According to ωB97X-D3(BJ), the gas-phase formation of BI2CH3 and CH4 from BI(CH3)2 and HI by protonolysis has a new B–I bond length in the first product of 2.11 Å, a Mayer's bond order for the new boron-iodine bond in the first-listed product of 1.31, a Hirshfeld charge of B in the first product of 0.09 e, a length of the new hydrogen–carbon bond in the second reaction product of 1.10 Å and a Mayer bond order of the second product's new hydrogen–carbon bond of 1.00.

At the ωB97X-D3(BJ) level, the gas-phase formation of BBrI2 and HBr from BBr2I and HI by protonolysis shows a new B–I bond length in the first product of 2.10 Å, a Mayer's bond order for the new boron-iodine bond in the first-listed product of 1.35, a Hirshfeld charge of B in the first product of 0.04 e, a length of the new hydrogen–bromine bond in the second reaction product of 1.42 Å and a Mayer bond order of the second product's new hydrogen–bromine bond of 0.99.